Simulation summary

r²SCAN predicts that W solute at the (10-11)[1-210] STGB in hcp Ru (boundary loaded with 1.52 solute atoms per nm²) (remark: this method missed its lab check) has a segregation energy from its most stable site in bulk Ru (negative if bound) (most stable site) of -0.21 eV.